[PBE] GdLaPd2Sb4 (space group P4mm): calculated bandgap energy = 0.00 eV
[PBE] Al6As4SbP (space group Cm): E_f = -0.44 eV per atom